## MnAl2(PO4)2(OH)2·8H2O in P-1
r2SCAN+U results
separation of the two highest valence bands in the VBM spin channel: 0.06 eV
magnitude of the VBM offset between spin channels: 1.42 eV

## Rb5UO5 in C2/m
r2SCAN+U results
net magnetic moment μ: 0.00 μ_B/atom